First-principles data

perovskite SrTiO3 with 1 In for Ti and 1 F for O in 4 formula units, lowest arrangement found, stress-free, space group P1, pseudocubic axes a ≤ b ≤ c; PBEsol on r²SCAN+rVV10 geometries (remark: not checked against measurements); mean Born effective charge Z*_aa of In 4.04 e; avg. In Born effective charge (BEC, bb component) 3.40 e; mean Z*_cc(In) 4.24 e; mean Born effective charge Z*_aa of O -2.94 e; avg. O Born effective charge (BEC, bb component) -2.59 e; mean Z*_cc(O) -2.83 e
rutile-structured TiO2 with Ti-site co-substitution of 4 In and 4 Ta per 8-f.u. supercell, lowest arrangement found, stress-free, space group P-421m, the ideal rutile cell's axes a ≤ b; PBEsol on r²SCAN+rVV10 geometries (remark: not checked against measurements); mean Born effective charge Z*_aa of In 3.34 e; avg. In Born effective charge (BEC, bb component) 3.34 e; mean Z*_cc(In) 4.39 e; mean Born effective charge Z*_aa of Ta 7.32 e; avg. Ta Born effective charge (BEC, bb component) 7.32 e; mean Z*_cc(Ta) 7.13 e